Computed values

| Formula | Space group | Method | net spin moment [μB per atom] |
|---|---|---|---|
| ZrPdSi | Pnma | r2SCAN | 0.00 |